First-principles data

RbTaF6 (Fm-3m), +2% uniaxial strain along [001] by DFT (PBEsol) -> computed smallest direct gap 6.634 eV
tetragonal SnGeS4 (I-4) by sX-LDA (remark: doubtful: it relaxed to a cell whose proportions differ from the given one's by over 8%) -> computed smallest direct gap 2.761 eV, hole mass (harmonic mean over directions) 0.594 m_e
SrPbF6 (R-3) by DFT (PBEsol) -> computed smallest direct gap 3.866 eV
rhombohedral Pb3HgSTe3 (R3m) by r2SCAN meta-GGA -> computed smallest direct gap 0.932 eV
monoclinic K2GeBr4 (C2/m), -0.5% biaxial strain parallel to (001) by B3PW91 -> computed smallest direct gap 3.818 eV
trigonal Ba3HfZr2O9 (P-3m1), shear strain of +1.12% between the [0001] and [11-20] directions by GW (G₀W₀@r2SCAN) -> computed smallest direct gap 5.117 eV
rhombohedral KTaF6 (R-3m) by evGW@r2SCAN -> computed smallest direct gap 12.46 eV
hexagonal LiBa2AgAs2 (P-6m2), at the lattice parameters of LiBa2AgP2 by PBE0-1/3 -> computed smallest direct gap 2.244 eV